Calculated properties

DFT-PBEsol run on interstitial C at the coincidence interface of B20 CoSi(001) with N-terminated TiN(111), one solute atom per 1.15 nm², matched at 6:15 surface cells, rotated by 0°, TiN strained by 1.5% and -2.4% (remark: the same calculation in r2SCAN missed its lab check; an idealized interface, with no sites tried inside the TiN; the interface was relaxed in a higher electronic state) finished: Rice-Wang change in the work of separation per solute atom (negative if embrittling) (solute on the TiN fracture surface) = -0.53 eV
binary-encounter-Bethe (BEB) theory on Hartree-Fock orbitals with an ωB97M-V threshold run on gaseous PH2(NEt2), name: (diethylamino)phosphine (remark: this method missed its lab check) finished: peak total electron-impact ionization cross section = 17.6 Å²
r2SCAN on HSE06 geometries run on α-aluminum(III) oxide, Si_Al–Si_Al pair, charge -1, spin 1/2, about C3 symmetry, nucleus: O with 4 Al at 1.85 to 1.98 Å, 4.11 Å from the atom with the most spin, mean of 3 alike (remark: this charge is never the stable one) finished: quadrupole coupling eQVzz/h of ¹⁷O = 2.14 MHz, net spin on the atom (in its Voronoi cell) = 0.003 electrons
r2SCAN-D4/SMD//B3LYP-D4 run on aqueous-phase silicon–oxygen bond scission by F⁻ in silicon oxynitride modeled as the Si(OH)3-OSi(NH2)3 cluster, 3 further explicit waters, etchant at 1 mol/L, associative path (remark: this method missed its lab check; the change with temperature is unreliable) finished: log10 of the Eyring rate per bond in s⁻¹ (80 °C, 1 mol/L of etchant) = 3.7
r2SCAN on HSE06 geometries run on monoclinic zirconium(IV) oxide, Cl_O–V_O pair, charge +2, spin 1/2, on the O site with 3 Zr at a mean 2.09 Å and the O site with 3 Zr at a mean 2.09 Å, about C1 symmetry, nucleus: Zr with 6 O at 2.03 to 2.29 Å and 1 Cl at 2.55 Å, 6.07 Å from the atom with the most spin (remark: not checked against measurements) finished: quadrupole coupling eQVzz/h of ⁹¹Zr = -37.9 MHz
DFT (r2SCAN) run on C-type scandium sesquioxide, In_Sc–V_Sc pair, in the lowest form on its migration path (remark: a rival form or path lies close; not checked against measurements) finished: lowest principal value of the elastic dipole (positive if it expands the crystal) (charge -3, Fermi level at the valence band top) = 11.1 eV, middle principal value of the elastic dipole (positive if it expands the crystal) (charge -3, Fermi level at the valence band top) = 13.1 eV, highest principal value of the elastic dipole (positive if it expands the crystal) (charge -3, Fermi level at the valence band top) = 20.0 eV
RPBE on r2SCAN+rVV10 geometries run on a shorted capacitor of polar (Pca21) HfO2 (001) between W(110) electrodes, 8 cation planes thick, bcc W strained to fit the film, abrupt single-domain model, polarization counted from cubic fluorite, with 1/2 O removed for each outermost cation at its top interface, at the bottom electrode (remark: the same calculation in r2SCAN+rVV10 missed its lab check; includes any change in the interface's bonding) finished: change in the electron barrier on polarization switching (pointing away from the electrode minus toward it) = -0.63 eV
DFT (r2SCAN) run on α-quartz SiO2 (P3221), Ag on Si's site, net spin 1 μB at charge -2 and 0 μB at charge -3, in a metastable form at charge -2 (remark: an unsure charge correction; one vibration describes it poorly; such values missed their lab check) finished: Huang Rhys factor (charge -2, from the geometry of charge -3) = 81, effective phonon energy (charge -2, along the -2/-3 configuration coordinate) = 14 meV, Huang Rhys factor (charge -3, from the geometry of charge -2) = 41, effective phonon energy (charge -3, along the -2/-3 configuration coordinate) = 23 meV, emission width at 0 K (hole capture at charge -3) = 0.50 eV
LAK on r2SCAN geometries run on amorphous Ga-Zn oxide (Ga:Zn = 5:1), O atom (bonded to 2 Ga and 1 Zn at 1.85 to 2.05 Å), defect-free, quenched sample 6 (remark: such values missed their lab check; a learned potential made the glass) finished: quadrupole coupling C_Q of ¹⁷O = 4.86 MHz
LC-ωPBE-D3(BJ)/SMD//B3LYP-D4 run on Ge–Ge bond-breaking reaction of N(CH3)4⁺/OH⁻ with GeH(OH)2-GeH3, a cluster model for germanium, in water, 3 further explicit waters, etchant at 1 mol/L, its parts already together, associative path (remark: this method missed its lab check; ωB97M-V's barriers for Ge and SiGe are far above those from measured etch rates) finished: Gibbs energy barrier at 25 °C (largest rise from the reactants or any minimum reached first) = 75.4 kJ/mol, log10 of the Eyring rate per bond in s⁻¹ (25 °C, 1 mol/L of preassociated etchant) = -0.4
hybrid DFT (HSE06) run on luzonite-type Ga3AlAs4, point defect F_As, an ordered alloy finished: highest stable charge = 2 e
r2SCAN + T-matrix and Boltzmann transport run on alpha-Ga2O3 (R-3c), interstitial Al, charge +3, no free-carrier scattering, averaged over directions (remark: this method missed its lab check on dopants that give free carriers; the defect's scattering is probably a little low) finished: threshold defect concentration (lowering the lattice thermal conductivity at 300 K by 10%) = 2.6e+19 cm⁻³, threshold defect concentration (lowering the lattice thermal conductivity at 300 K by 50%) = 4.6e+20 cm⁻³